We ran optB88-vdW on a (11-20)-oriented surface of CoNiCu2 (R-3m, No. 166) (7.4 Å film) (remark: doubtful: it includes the strain energy of another functional's geometry) and found that its surface energy is 2.36 J/m2. When V substituting for Ti (site 1 of 2) in Ti3Sn (I4/mmm) (1 in 27) is calculated with DFT (r2SCAN) (remark: doubtful: the cells may be in different spin or electronic states, so their differences needn't come from the stated change), the density of states within about 0.4 eV of the Fermi level is 0.923 states/eV per atom. We ran DFT (PBEsol) on Sn5Ge3Si4 (Pm, No. 6) and found that its density of states within about 0.4 eV of the Fermi level is 0.127 states/eV per atom. When B5PAs2Sb2 (Imm2, No. 44) is calculated with DFT (r2SCAN), the mean electron mass is 0.37 m_e. When Ca substituting for Ni (CaNi) in L12 Ni3Sn (Pm-3m, No. 221) (8.33% Ca) is calculated with DFT (r2SCAN), the density of states within about 0.4 eV of the Fermi level is 0.652 states/eV per atom. We ran HISS on Bi substituting for Ge (BiGe) in Ba2FeGe2O7 (P-421m, No. 113) (1 in 8) (remark: doubtful) and found that its calculated widest gap near the Fermi level is 3.370 eV. We ran hybrid DFT (HSE06) on a film, in (110) orientation, of TiNbVIr (about 13 Å thick) and found that its work function is 4.49 eV. When the neutral Al vacancy (VAl) (site 5 of 5) in InGa2Al5N8 (P3m1, No. 156) (64-atom cell) is calculated with SCAN0, the calculated gap between filled and empty levels is 0.814 eV, the net spin moment of the cell is 3 μB and the largest spin moment on one atom is 0.584 μB. When a (010)-oriented surface of MgCd5Te6 (Cm, No. 8) (13.7 Å film) is calculated with hybrid DFT (HSE06), the calculated smallest direct gap is 2.204 eV. We ran vdW-DF on IrCoCuAl (F-43m, No. 216) (remark: doubtful: it includes the strain energy of another functional's geometry) and found that its energy of formation is -0.25 eV/atom. When Sb substituting for Cr in Nb6MoCr (I4/mmm) (1 in 4) is calculated with PET-OMat-S (machine-learned potential), the substitution energy is -0.30 eV. When a neutral vanadium-on-Sc antisite defect in ScV3B8 (P6/mmm, No. 191) (48-atom cell) is calculated with SCAN+rVV10, the density of states within about 0.4 eV of the Fermi level is 0.350 states/eV per atom. We ran MACE-MPA-0+D3(BJ) (machine-learned potential) on a neutral As-on-Ga antisite defect (AsGa) (site 4 of 6) in Ga3P2As (P3m1, No. 156) (48-atom cell, from the pure elements) and found that its defect formation energy is 1.75 eV. When Y3ScIr4 (P4/mmm, No. 123) is calculated with DFT (PBEsol), the density of states within about 0.4 eV of the Fermi level is 0.393 states/eV per atom. We ran DFT (PBEsol) on Ni substituting for Co (NiCo) in MoRuCoAl9 (R3, No. 146) (1 in 4) (remark: doubtful) and found that its net spin moment of the cell is 3.557 μB. We ran r2SCAN+D4 on a (110)-oriented surface of CsO (cesium peroxide) (Cmce, No. 64) (10.6 Å film) and found that its surface energy is 0.28 J/m2.